With transition-state theory on optB88-vdW//r2SCAN+rVV10, we obtain for MoCl5 adsorbed on a full inhibitor layer of benzenethiol (bound by PhSH → C6H5S* + ½ H2; 2.8 per nm²), less one molecule per cell, on pristine TiN(100) (1.78 nm² of surface per supercell) (remark: not checked against measurements; the inhibitors move aside, over an unknown barrier; with estimated vibrations) an Ea(molecular desorption, 400 °C) in the Arrhenius rate law of 4.89 eV, a 250 °C rate constant for desorption as the intact molecule, as log10(k/s⁻¹) of -27.9, a 400 °C rate constant for desorption as the intact molecule, as log10(k/s⁻¹) of -17.4 and a 550 °C rate constant for desorption as the intact molecule, as log10(k/s⁻¹) of -10.7.

With r2SCAN+rVV10//rev-vdW-DF2, we obtain for the reaction Al(N(CH3)2)2(Me-amd)* → Al(N(CH3)2)2* + Me-amd* on Al/Sc-terminated Al3Sc(111) (Me-amd: N,N'-dimethylacetamidinate) (remark: this method puts whole depositions too far uphill) a surface reaction energy ΔE, each adsorbate in its own cell of -0.30 eV.

Calculations on the Mo(833) surface (Im-3m) (off-cut from (211), not reconstructed) with DFT-PBEsol (remark: not checked against measurements) yield a surface energy per unit area of 3.4 J/m^2. Experimentally, Mo (bcc, Im-3m) has a mean surface energy of 2.2 J/m².

With DFT-r2SCAN, we obtain for one impact of a neutral 25 eV Ar atom on monolayer of MoS2 (incident along the normal, aimed at a point 0.1 Å from the highest Mo atom, on a line that passes 1.77 Å from S at the top and 1.80 Å from S at the top, slab at 0 K, at the moment of the greatest force on the projectile) (remark: not checked against measurements; one trajectory, not a mean) an E_pot − E_pot(slab at rest, projectile at ∞) of 17.53 eV.

Calculations on HMe-amd adsorbed on Ni/Si-terminated NiSi(111) (HMe-amd: N,N'-dimethylacetamidine) with optB88-vdW//rev-vdW-DF2 (remark: the same calculation in rev-vdW-DF2 missed its lab check on binding energies) yield a ΔG_ads (harmonic approximation, 200 °C, 10 Pa) of -0.90 eV, a ΔG_ads (harmonic approximation, 300 °C, 10 Pa) of -0.59 eV and a ΔG_ads (harmonic approximation, 400 °C, 10 Pa) of -0.27 eV.

Calculations on gaseous GaH(NH3) (name: amminehydridogallium) with ωB97M-V//ωB97X-D3(BJ) (remark: not checked against measurements; the ion is at best metastable; a dipole-bound anion wouldn't show in this basis) yield an EA (adiabatic, anion made up of loosely associated fragments) of -0.12 eV.

With HSE06 (relaxed in HSE06), we obtain for the N-for-O substitution in amorphous Ga-Zn oxide with 1 Ga to every 5 Zn (replacing O that was bonded to Zn at 1.90, 1.95, 1.99 and 2.06 Å, Fermi energy at the conduction band edge, with respect to ½N2 and ½O2) (remark: a learned potential made the glass; not checked against measurements, and a related check on crystals missed; one site in one model) an energy required to form the defect in charge state +1 of 6.02 eV, an energy required to form the defect in charge state 0 of 4.58 eV and an energy required to form the defect in charge state -1 of 3.51 eV.

Calculations on the transition state in the aqueous cleavage of the Si-O bond of Si(CH3)2F-OSiH3 (a cluster model of a low-k organosilicate) by HF with H3O⁺ (3 further explicit waters, etchant at 1 mol/L, its parts already together, direct path with no adduct; at this point: Si-F forms, Si-O breaks and 3 H transfers) with B3LYP-D4/C-PCM yield a r(Si–O_leaving) of 1.766 angstrom, an abs(ν_imag) of 210 cm⁻¹, a r(Si–F, forming) of 2.112 angstrom and an attack angle relative to the bond to the leaving group of 171 degrees.

With ωB97X-D3(BJ), we obtain for the gas-phase oxidative addition Ir(CH2CHCH2)(CO)3 + NH3 → IrH(CH2CHCH2)(NH2)(CO)3 an activation entropy at 298 K and 1 bar relative to the separated reactants on the singlet surface of -135.4 J/(mol K) and a vibrational zero-point component of Δ‡H on the singlet PES referenced to the separated reactants of -4.7 kJ/mol.

With ωB97M-V/C-PCM//B3LYP-D4, we obtain for Si-N bond breaking by H2O (NH3-assisted, aqueous, Si3N4 cluster model SiF3-NHSiH3) (plus 3 explicit H2O, etchant conc. 1 M, proceeding associatively) (remark: this method missed its lab check) a ΔGRC relative to isolated reactants (T = 25 °C) of 30.3 kJ/mol, a ΔG(INT1, adduct) at 25 °C relative to separated reactants of 12.6 kJ/mol, a free energy of intermediate 2 (an adduct) with respect to the isolated reactants at 25 °C of -30.5 kJ/mol, a relative Gibbs energy of the third transition state (hydrogen transfer, 25 °C, separated reactants = 0) of -1.0 kJ/mol, a ΔG(INT3, adduct) vs. separated reactants at 25 °C of -9.5 kJ/mol and a G(INT4, adduct) − G(separated reactants) at 25 °C of -0.5 kJ/mol.

With LDA + Kubo-Greenwood on PBEsol geometries, we obtain for W45B30N25 in the amorphous state (melt-quenched, static structure) (remark: the same calculation in r2SCAN missed its lab check on glasses; some light atoms bonded to each other; a learned potential made the glass) a residual electrical resistivity ρ_res of 229 μΩ-cm.

Calculations on Ru(Me-amd)(CO) adsorbed on Ru/Si-terminated CsCl-type RuSi(110) (Me-amd: N,N'-dimethylacetamidinate) with RPBE//rev-vdW-DF2 (remark: the same calculation in rev-vdW-DF2 missed its lab check) yield an E_f [Ru(s)/CH4(g)/NH3(g)/H2O(g)/H2(g) references] of 7.48 eV.

With LDA on r2SCAN+rVV10 geometries, we obtain for a shorted capacitor of wurtzite GaN (0001) between Ir(111) electrodes (8 cation planes thick, fcc Ir strained to fit the film, abrupt single-domain model) (remark: not checked against measurements) an electric field in the film perpendicular to the interfaces (positive in the polarisation direction) of 2.8 MV/cm.

Calculations on an O–Ge defect pair (O_i–Ge_Si) in α-quartz O2Si (P3221) (charge +1, spin 1/2, about C1 symmetry, nucleus: O with 2 Si at 1.59 to 1.63 Å, 3.17 Å from the atom with the most spin) with r2SCAN on HSE06 geometries yield a CQ(¹⁷O) of -4.62 MHz and an integrated spin magnetization in the atom's Voronoi volume of 0.030 electrons.

With PBE0-D3(BJ) on r2SCAN+rVV10 geometries, we obtain for the reaction Si-O + H2S → Si-SH + H-O of one molecule with one Si-O bond in amorphous carbon-doped silicon oxide (SiCOH) with a methyl/Si molar ratio of two thirds (represented by Si27C18O45H54) (one representative site, d(Si–O) = 1.62 Å, ∠Si–O–Si = 150°, attacked Si bound to 3 O + 1 C, leaving O to 2 Si) (remark: the same calculation in r2SCAN+rVV10 missed its lab check on reaction energies; the glass is a bond-switching model) an E(product) − E(empty glass) − E(free molecule) of 0.86 eV.

With r2SCAN with a full core hole, we obtain for an O atom (of a hydroxyl; neighbours In at 2.18 Å (which has 5 O), In at 2.23 Å (6 O), In at 2.52 Å (6 O); H at 0.970 Å; 0.97 Å from the defect) at interstitial H (charge +1; as a hydroxyl; nearest metals In at 2.6 Å, In at 2.6 Å, In at 2.8 Å, Ga at 3.3 Å and In at 3.3 Å) in InGaZnO4 (amorphous) (remark: such values missed their lab check; a learned potential made the glass) a ΔE_onset (O K-edge XAS, relative to the same atom without the defect) of 2.26 eV and an O K-edge XANES centroid shift (same atom, with defect minus without) of 0.85 eV.